When a Zn atom (bonded to 4 O; 3.81 Å from the defect) at an O vacancy (charge 0; the missing O was bonded to 1 In, 1 Ga and 1 Zn; nearest metals In at 1.4 Å, Ga at 1.4 Å, Zn at 2.6 Å, Zn at 3.4 Å and Zn at 3.5 Å) in reduced-density amorphous InGaZnO₄ (ρ = 5.24 g cm⁻³) is calculated with r2SCAN (remark: such values missed their lab check; a learned potential made the glass), the electric quadrupole interaction constant C_Q(⁶⁷Zn) is -24.6 MHz and the quadrupole asymmetry parameter η is 0.76.